* low-density a-InGaZnO4 model with ρ = 5.53 g·cm⁻³, O atom (bonded to 2 Ga and 1 Zn; 2.81 Å from the defect) at interstitial H (charge -1; as a hydroxyl; nearest metals Ga at 2.3 Å, Zn at 2.4 Å, Zn at 2.7 Å, Ga at 2.8 Å and In at 2.9 Å): LAK on r2SCAN geometries (remark: such values missed their lab check; a learned potential made the glass; metals trap two of the electrons, and in HSE06 such forms are almost never as stable as charge +1) ¹⁷O quadrupole coupling constant (C_Q) 4.86 MHz